DFT results

| compound | system | theory | remark | result |
|---|---|---|---|---|
| gaseous CoO⁻ | quintet, anion of: cobalt monoxide | ωB97X-D3(BJ) | a ground state's spin is unsure | Hirshfeld charge on Co -0.42 e; Hirshfeld charge on O -0.58 e; Hirshfeld spin population on the Co atom 3.35; Hirshfeld spin population on the O atom 0.65 |
| gaseous CoCl2(SMe2)⁺ | quintet, cation of: dichloro(dimethyl sulfide)cobalt | ωB97X-D3(BJ) | a ground state's spin is unsure | Hirshfeld charge on Co 0.48 e; Hirshfeld partial charge on each chlorine atom -0.02 e; Hirshfeld charge on the dimethyl sulfide ligand 0.55 e; Hirshfeld spin population on the Co atom 2.89; per-atom Cl Hirshfeld spin population 0.43; Hirshfeld spin population on the dimethyl sulfide ligand 0.25 |
| gaseous Co(NO)⁺ | doublet, cation of: nitrosylcobalt | ωB97X-D3(BJ) | - | Hirshfeld charge on Co 0.76 e; Hirshfeld charge on the nitrosyl ligand 0.24 e; Hirshfeld spin population on the Co atom 1.86; Hirshfeld spin population on the nitrosyl ligand -0.86 |
| gaseous CoBr2⁻ | triplet, anion of: cobalt dibromide | ωB97X-D3(BJ) | - | Hirshfeld charge on Co -0.10 e; Hirshfeld partial charge on each bromine atom -0.45 e; Hirshfeld spin population on the Co atom 1.93; per-atom Br Hirshfeld spin population 0.03 |
| gaseous CoCl⁻ | quartet, anion of: cobalt monochloride | ωB97X-D3(BJ) | - | Hirshfeld charge on Co -0.51 e; Hirshfeld charge on Cl -0.49 e; Hirshfeld spin population on the Co atom 2.91; Hirshfeld spin population on the Cl atom 0.09 |
| gaseous CoBr3 | name: cobalt tribromide | ωB97X-D3(BJ) | - | Hirshfeld charge on Co 0.31 e; Hirshfeld partial charge on each bromine atom -0.10 e; Hirshfeld spin population on the Co atom 2.84; per-atom Br Hirshfeld spin population 0.39 |
| gaseous CoMe(CO)⁻ | doublet, anion of: carbonyl(methyl)cobalt | ωB97X-D3(BJ) | - | Hirshfeld charge on Co -0.15 e; net Hirshfeld charge on the Me ligand -0.43 e; carbonyl ligand Hirshfeld charge q(CO) -0.42 e; Hirshfeld spin population on the Co atom 1.42; Hirshfeld spin population ρ<sub>s</sub>(CH₃) 0.00; sum of Hirshfeld spin populations on C and O of the carbonyl ligand -0.43 |
| gaseous CoBr(CO) | name: bromo(carbonyl)cobalt | ωB97X-D3(BJ) | - | Hirshfeld charge on Co 0.28 e; Hirshfeld charge on Br -0.33 e; carbonyl ligand Hirshfeld charge q(CO) 0.04 e; Hirshfeld spin population on the Co atom 2.06; Hirshfeld spin population on the Br atom 0.01; sum of Hirshfeld spin populations on C and O of the carbonyl ligand -0.07 |
| gaseous CoF2Cl⁺ | sextet, cation of: chlorodifluorocobalt | ωB97X-D3(BJ) | a ground state's spin is unsure | Hirshfeld charge on Co 0.88 e; Hirshfeld partial charge on each fluorine atom -0.13 e; Hirshfeld charge on Cl 0.38 e; Hirshfeld spin population on the Co atom 3.17; per-atom F Hirshfeld spin population 0.37; Hirshfeld spin population on the Cl atom 1.09 |
| gaseous CoI(CO)⁺ | quartet, cation of: carbonyliodocobalt | ωB97X-D3(BJ) | a ground state's spin is unsure | Hirshfeld charge on Co 0.49 e; Hirshfeld charge on I 0.22 e; carbonyl ligand Hirshfeld charge q(CO) 0.29 e; Hirshfeld spin population on the Co atom 2.40; Hirshfeld spin population on the I atom 0.58; sum of Hirshfeld spin populations on C and O of the carbonyl ligand 0.02 |
| gaseous Co(SiCl3)(CO) | name: carbonyl(trichlorosilyl)cobalt | ωB97X-D3(BJ) | - | Hirshfeld charge on Co 0.24 e; Hirshfeld charge on the trichlorosilyl ligand -0.32 e; carbonyl ligand Hirshfeld charge q(CO) 0.09 e; Hirshfeld spin population on the Co atom 2.05; Hirshfeld spin population on the trichlorosilyl ligand 0.00; sum of Hirshfeld spin populations on C and O of the carbonyl ligand -0.05 |
| gaseous CoF4 | name: cobalt tetrafluoride | ωB97X-D3(BJ) | - | Hirshfeld charge on Co 0.72 e; Hirshfeld partial charge on each fluorine atom -0.18 e; Hirshfeld spin population on the Co atom 3.41; per-atom F Hirshfeld spin population 0.40 |
| gaseous Co(MeCp)(CO)2⁻ | doublet, anion of: dicarbonyl(methylcyclopentadienyl)cobalt | ωB97X-D3(BJ) | - | Hirshfeld charge on Co -0.05 e; Hirshfeld charge on the MeCp ligand -0.47 e; Hirshfeld partial charge on each coordinated CO -0.24 e; Hirshfeld spin population on the Co atom 1.20; Hirshfeld-partitioned spin population of the methylcyclopentadienide ligand 0.15; sum of the C and O Hirshfeld spin populations in each carbonyl ligand -0.18 |
| gaseous CoH⁻ | quartet, anion of: cobalt monohydride | ωB97X-D3(BJ) | a ground state's spin is unsure | Hirshfeld charge on Co -0.74 e; Hirshfeld charge on H -0.26 e; Hirshfeld spin population on the Co atom 2.90; Hirshfeld spin population on the H atom 0.09 |
| gaseous Co(NH2)(chd)⁻ | quartet, anion of: amido(1,3-cyclohexadiene)cobalt | ωB97X-D3(BJ) | a ground state's spin is unsure | Hirshfeld charge on Co 0.18 e; Hirshfeld group charge q(NH2) of the amido ligand -0.39 e; Hirshfeld charge on the 1,3-cyclohexadiene ligand -0.80 e; Hirshfeld spin population on the Co atom 2.52; Hirshfeld ρ<sub>spin</sub>(NH2) 0.12; Hirshfeld spin population on the 1,3-cyclohexadiene ligand 0.36 |
| gaseous Co(SiCl3)(CO)⁺ | doublet, rearranged, cation of: carbonyl(trichlorosilyl)cobalt | ωB97X-D3(BJ) | - | Hirshfeld charge on Co 0.31 e; Hirshfeld spin population on the Co atom 1.29 |